Computed values

| compound | space group | system | functional | result |
|---|---|---|---|---|
| TaNb6C2N5 | P-6m2, #187 | - | HSE | mean density of states in a window of roughly ±0.4 eV centred on E_F 0.292 states/eV per atom; polycrystalline shear modulus in the Voigt-Reuss-Hill approximation 220.4 GPa; VRH-averaged elastic modulus E 541.9 GPa; elastic tensor component C11 619.9 GPa; elastic tensor component C12 203.5 GPa; elastic tensor component C13 127.0 GPa |
| Co8NiB2Si4 | I-42m, #121 | neutral missing B atom (v_B), 30-atom host supercell | SOGGA | mean density of states in a window of roughly ±0.4 eV centred on E_F 0.964 states/eV per atom |
| Ti2V13W12 | I4/mmm, #139 | pair in the close arrangement | HSE | mean density of states in a window of roughly ±0.4 eV centred on E_F 0.880 states/eV per atom |
| Y8Ge3SbTe4 | R-3m, #166 | - | HSE | mean density of states in a window of roughly ±0.4 eV centred on E_F 0.180 states/eV per atom |